Simulation summary

r2SCAN meta-GGA gives XA-type CoFe2Si a crystallographic density Dx of 7.65 g/cc, a formation energy with respect to competing phases of 13 meV atom⁻¹, an atomization energy per atom of 5.00 eV per atom and a N(EF) of 0.56 per eV per atom.
r2SCAN+U predicts that NiRh2O4 (nickel rhodite) (Imma) has a crystallographic density Dx of 7.09 g/cc and a formation energy with respect to competing phases of 48 meV atom⁻¹.
r2SCAN meta-GGA gives Ga2Pt2O7 (C2/m) a crystallographic density Dx of 7.28 g/cc, a formation energy with respect to competing phases of 37 meV atom⁻¹ and an atomization energy per atom of 4.61 eV per atom.
r2SCAN meta-GGA predicts that Zn4Se3S (P-43m) has a crystallographic density Dx of 5.02 g/cc, a formation energy with respect to competing phases of 7 meV atom⁻¹ and an atomization energy per atom of 2.93 eV per atom.
r2SCAN+U gives VPt2O6 (P4_2/mnm) a crystallographic density Dx of 9.43 g/cc and a formation energy with respect to competing phases of -16 meV atom⁻¹.
r2SCAN+rVV10 gives PtS2 (Cmmm) a crystallographic density Dx of 7.07 g/cc, an atomization energy per atom of 4.04 eV per atom and a N(EF) of 0.822 per eV per atom. Experiment gives PtS2 (P-3m1) a cohesive energy of 4.25 eV per atom (heats of formation). Experiment gives PtS2 (hexagonal, P-3m1) a density of 7.85 g/cm³ (298 K).
r2SCAN+U+rVV10 gives CrVO4H2 (C2/m) a crystallographic density Dx of 3.96 g/cc and a formation energy with respect to competing phases of 19 meV atom⁻¹.
r2SCAN meta-GGA predicts that TaS2 (tantalum disulfide) (P6_3/mmc) has a crystallographic density Dx of 6.61 g/cc, a formation energy with respect to competing phases of -20 meV atom⁻¹, an atomization energy per atom of 5.82 eV per atom and a N(EF) of 0.55 per eV per atom. As measured, TaS2 (P63/mmc) has a density of 6.93 g/cm³ (2s, x-ray). As measured, TaS2 (phase not stated) has a cohesive energy of 5.87 eV per atom.
r2SCAN+rVV10 gives WTe3O9 (P1) a crystallographic density Dx of 6.48 g/cc and an atomization energy per atom of 4.62 eV per atom.
r2SCAN meta-GGA gives Sn3As2Se (Immm) a crystallographic density Dx of 6.55 g/cc, a formation energy with respect to competing phases of 59 meV atom⁻¹, an atomization energy per atom of 3.15 eV per atom and a N(EF) of 0.41 per eV per atom.
r2SCAN+rVV10 predicts that CuMgHg2GaTe5 (C2221) has a crystallographic density Dx of 6.38 g/cc, a formation energy with respect to competing phases of 23 meV atom⁻¹ and an atomization energy per atom of 2.67 eV per atom.
r2SCAN meta-GGA gives RuZr5Sb3 (P6_3/mcm) a crystallographic density Dx of 7.98 g/cc, a formation energy with respect to competing phases of 82 meV atom⁻¹, an atomization energy per atom of 5.43 eV per atom and a N(EF) of 0.94 per eV per atom.
r2SCAN+D4 gives NbSI2 (P1) a crystallographic density Dx of 4.96 g/cc and a formation energy with respect to competing phases of 129 meV atom⁻¹.
r2SCAN+rVV10 predicts that Hf2Mg2Te4IBr3 (P3m1) has a crystallographic density Dx of 5.95 g/cc, a formation energy with respect to competing phases of 13 meV atom⁻¹, an atomization energy per atom of 4.01 eV per atom and a N(EF) of 0.08 per eV per atom.
r2SCAN meta-GGA predicts that RbLuF4 (Pnma) has a crystallographic density Dx of 5.66 g/cc, a formation energy with respect to competing phases of 26 meV atom⁻¹ and an atomization energy per atom of 5.36 eV per atom.
r2SCAN meta-GGA gives AcCd2Zn2 (I4/mmm) a crystallographic density Dx of 8.25 g/cc, an atomization energy per atom of 2.05 eV per atom and a N(EF) of 0.747 per eV per atom.